First-principles data

[LAK on r2SCAN geometries] amorphous oxide of In and Ga in the atomic ratio 1:2, O atom (bonded to 2 In and 2 Ga; to 2 In and 1 Ga without the defect; 3.80 Å from the defect) at an O vacancy holding two H (charge +2; as one H on metal and a hydroxyl; the missing O was bonded to 3 Ga; nearest metals Ga at 1.8 Å, Ga at 2.3 Å, Ga at 2.7 Å, Ga at 3.0 Å and Ga at 3.0 Å) (remark: such values missed their lab check; a learned potential made the glass): C_Q(¹⁷O) = -2.17 MHz
[LAK on r2SCAN geometries] amorphous Ga2O3, O atom (bonded to 3 Ga; 2.96 Å from the defect) at an O vacancy (charge +2; the missing O was bonded to 3 Ga; nearest metals Ga at 1.7 Å, Ga at 2.0 Å, Ga at 2.8 Å, Ga at 3.3 Å and Ga at 3.3 Å) (remark: such values missed their lab check; a learned potential made the glass; includes a lasting rearrangement of the glass): C_Q(¹⁷O) = 4.08 MHz
[LAK on r2SCAN geometries] amorphous indium gallium zinc oxide with an atomic ratio of In:Ga:Zn = 5:1:3, O atom (bonded to 1 In and 2 Ga at 1.86 to 2.18 Å), defect-free, melt-quenched sample 6 (remark: such values missed their lab check; a learned potential made the glass; the sign means little, as η is near 1): C_Q(¹⁷O) = -4.53 MHz
[LAK on r2SCAN geometries] amorphous In-Zn oxide (In:Zn = 2:1), O atom (bonded to 1 In and 3 Zn at 1.90 to 2.18 Å), defect-free, quenched sample 4 (remark: such values missed their lab check; a learned potential made the glass): C_Q(¹⁷O) = 1.74 MHz
[r2SCAN] amorphous oxide of In and Zn in the atomic ratio 1:2, O atom (bonded to 2 In and 2 Zn; 2.80 Å from the defect) at an O vacancy holding two H (charge +2; as one H on metal and a hydroxyl; the missing O was bonded to 1 In and 3 Zn; nearest metals Zn at 1.9 Å, Zn at 2.0 Å, In at 2.2 Å, Zn at 2.2 Å and Zn at 2.8 Å) (remark: such values missed their lab check; a learned potential made the glass; the sign means little, as η is near 1): C_Q(¹⁷O) = 2.73 MHz, quadrupolar asymmetry parameter ηQ = 0.98
[HSE06 on r2SCAN geometries] amorphous indium gallium zinc oxide with an atomic ratio of In:Ga:Zn = 1:2:1, O atom (bonded to 2 Ga and 1 Zn; 2.80 Å from the defect) at an O vacancy holding one H (charge +1; as H on metal; the missing O was bonded to 2 In, 1 Ga and 1 Zn; nearest metals Zn at 2.0 Å, In at 2.2 Å, In at 2.3 Å, Ga at 2.5 Å and In at 3.3 Å) (remark: such values missed their lab check; a learned potential made the glass): C_Q(¹⁷O) = 6.50 MHz
[LAK on r2SCAN geometries] amorphous indium gallium zinc oxide with an atomic ratio of In:Ga:Zn = 4:1:1, O atom (bonded to 4 In; 3.15 Å from the defect) at an O vacancy with one H 2.9 Å away (charge -1; as H on metal; the missing O was bonded to 3 In and 1 Zn; the metals nearest to the vacant site are In at 1.9 Å, In at 2.1 Å, Zn at 2.2 Å, In at 2.2 Å and In at 3.6 Å) (remark: such values missed their lab check; a learned potential made the glass; it may ionize in a larger cell; metals trap two of the electrons, and in HSE06 such forms are almost never as stable as charge +1; the sign means little, as η is near 1): C_Q(¹⁷O) = -1.29 MHz
[LAK on r2SCAN geometries] amorphous indium gallium zinc oxide with an atomic ratio of In:Ga:Zn = 2:1:2, O atom (bonded to 2 In and 1 Zn; 3.38 Å from the defect) at interstitial H (charge -1; as a hydroxyl; nearest metals Zn at 2.3 Å, Zn at 2.4 Å, In at 2.4 Å, Zn at 2.5 Å and Ga at 3.3 Å) (remark: such values missed their lab check; a learned potential made the glass; it may ionize in a larger cell; metals trap two of the electrons, and in HSE06 such forms are almost never as stable as charge +1): C_Q(¹⁷O) = 4.30 MHz
[LAK on r2SCAN geometries] amorphous oxide of Ga and Zn in the atomic ratio 1:1, O atom (bonded to 4 Zn at 1.89 to 2.03 Å), defect-free, melt-quenched sample 3 (remark: such values missed their lab check; a learned potential made the glass): C_Q(¹⁷O) = -1.29 MHz
[LAK on r2SCAN geometries] amorphous InGaZnO4 of low density (4.75 g/cm³), O atom (bonded to 1 In and 2 Zn; 3.54 Å from the defect) at an O vacancy with one H 3.0 Å away (charge -1; as H on metal; the missing O was bonded to 2 In and 1 Zn; the metals nearest to the vacant site are In at 1.4 Å, In at 2.4 Å, Zn at 2.6 Å, Ga at 3.1 Å and In at 3.7 Å) (remark: such values missed their lab check; a learned potential made the glass; metals trap two of the electrons, and in HSE06 such forms are almost never as stable as charge +1): C_Q(¹⁷O) = -4.24 MHz
[HSE06 on r2SCAN geometries] amorphous indium gallium zinc oxide with an atomic ratio of In:Ga:Zn = 1:3:6, O atom (bonded to 1 Ga and 3 Zn; 3.34 Å from the defect) at an O vacancy (charge +2; the missing O was bonded to 1 Ga and 3 Zn; nearest metals Zn at 2.0 Å, Zn at 2.5 Å, Zn at 2.8 Å, Zn at 2.8 Å and Ga at 3.0 Å) (remark: such values missed their lab check; a learned potential made the glass; includes a lasting rearrangement of the glass; the sign means little, as η is near 1): C_Q(¹⁷O) = 2.25 MHz
[LAK on r2SCAN geometries] amorphous indium gallium zinc oxide with an atomic ratio of In:Ga:Zn = 3:2:1, O atom (bonded to 3 In and 1 Ga at 1.94 to 2.31 Å), defect-free, melt-quenched sample 4 (remark: such values missed their lab check; a learned potential made the glass; the sign means little, as η is near 1): C_Q(¹⁷O) = -1.45 MHz
[r2SCAN] amorphous oxide of In and Ga in the atomic ratio 2:1, O atom (bonded to 2 In and 1 Ga; to 3 In and 1 Ga without the defect; 2.79 Å from the defect) at an O vacancy (charge +2; the missing O was bonded to 4 In; nearest metals In at 2.3 Å, In at 2.3 Å, In at 2.5 Å, In at 2.7 Å and Ga at 3.8 Å) (remark: such values missed their lab check; a learned potential made the glass; the sign means little, as η is near 1): C_Q(¹⁷O) = 4.29 MHz, quadrupolar asymmetry parameter ηQ = 0.99
[HSE06 on r2SCAN geometries] amorphous Ga-Zn oxide (Ga:Zn = 1:5), O atom (bonded to 1 Ga and 3 Zn; 2.84 Å from the defect) at interstitial H (charge -1; as a hydroxyl; nearest metals Zn at 2.3 Å, Zn at 2.4 Å, Zn at 2.5 Å, Ga at 2.5 Å and Zn at 2.7 Å) (remark: such values missed their lab check; a learned potential made the glass; metals trap two of the electrons, and in HSE06 such forms are almost never as stable as charge +1; includes a lasting rearrangement of the glass): C_Q(¹⁷O) = -2.76 MHz
[LAK on r2SCAN geometries] amorphous In-Ga oxide (In:Ga = 1:1), O atom (bonded to 1 In and 2 Ga at 1.83 to 2.16 Å) (the lower in coupling of 2 such), defect-free, quenched sample 6 (remark: such values missed their lab check; a learned potential made the glass): C_Q(¹⁷O) = 4.87 MHz
[r2SCAN with semicore states] amorphous In-Ga oxide (In:Ga = 1:5), O atom (bonded to 3 Ga at 1.82 to 2.02 Å), defect-free, quenched sample 7 (remark: such values missed their lab check; a learned potential made the glass): C_Q(¹⁷O) = 4.80 MHz
[HSE06 on r2SCAN geometries] amorphous In-Ga-Zn oxide (In:Ga:Zn = 2:3:1), O atom (bonded to 2 In and 2 Ga; 3.85 Å from the defect) at interstitial H (charge +1; as a hydroxyl; nearest metals Ga at 2.4 Å, Ga at 2.5 Å, In at 2.7 Å, Ga at 2.9 Å and Ga at 3.0 Å) (remark: such values missed their lab check; a learned potential made the glass): C_Q(¹⁷O) = 1.93 MHz
[r2SCAN with semicore states] amorphous indium gallium zinc oxide with an atomic ratio of In:Ga:Zn = 3:1:1, O atom (bonded to 2 In and 1 Ga at 1.91 to 2.13 Å), defect-free, melt-quenched sample 5 (remark: such values missed their lab check; a learned potential made the glass): C_Q(¹⁷O) = 5.59 MHz
[LAK on r2SCAN geometries] amorphous indium gallium zinc oxide with an atomic ratio of In:Ga:Zn = 10:1:1, O atom (bonded to 3 In at 2.04 to 2.11 Å), defect-free, melt-quenched sample 6 (remark: such values missed their lab check; a learned potential made the glass): C_Q(¹⁷O) = 5.16 MHz
[LAK on r2SCAN geometries] amorphous oxide of Ga and Zn in the atomic ratio 5:1, O atom (bonded to 3 Ga and 1 Zn at 1.87 to 2.12 Å), defect-free, melt-quenched sample 4 (remark: such values missed their lab check; a learned potential made the glass): C_Q(¹⁷O) = -2.19 MHz
[r2SCAN with semicore states] amorphous oxide of Ga and Zn in the atomic ratio 2:1, O atom (bonded to 3 Ga at 1.88 Å), defect-free, melt-quenched sample 3 (remark: such values missed their lab check; a learned potential made the glass): C_Q(¹⁷O) = 5.84 MHz
[r2SCAN with semicore states] amorphous indium gallium zinc oxide with an atomic ratio of In:Ga:Zn = 1:4:1, O atom (bonded to 1 In, 2 Ga and 1 Zn at 1.84 to 2.24 Å), defect-free, melt-quenched sample 4 (remark: such values missed their lab check; a learned potential made the glass): C_Q(¹⁷O) = 3.05 MHz
[LAK on r2SCAN geometries] amorphous indium gallium zinc oxide with an atomic ratio of In:Ga:Zn = 5:1:6, O atom (bonded to 2 In and 2 Zn; to 3 In and 1 Zn without the defect; 3.22 Å from the defect) at interstitial H (charge -1; as a hydroxyl; nearest metals Zn at 2.3 Å, Zn at 2.4 Å, Zn at 2.5 Å, In at 2.9 Å and Zn at 2.9 Å) (remark: such values missed their lab check; a learned potential made the glass; it may ionize in a larger cell; metals trap two of the electrons, and in HSE06 such forms are almost never as stable as charge +1; includes a lasting rearrangement of the glass): C_Q(¹⁷O) = -2.44 MHz
[LAK on r2SCAN geometries] amorphous indium gallium zinc oxide with an atomic ratio of In:Ga:Zn = 2:1:3, O atom (bonded to 1 In, 1 Ga and 1 Zn; 2.69 Å from the defect) at interstitial H (charge -1; as H on metal; nearest metals Zn at 1.7 Å, Zn at 1.9 Å, Zn at 2.5 Å, Zn at 2.8 Å and Zn at 3.1 Å) (remark: such values missed their lab check; a learned potential made the glass; usually not the lowest form at this charge; includes a lasting rearrangement of the glass): C_Q(¹⁷O) = 4.06 MHz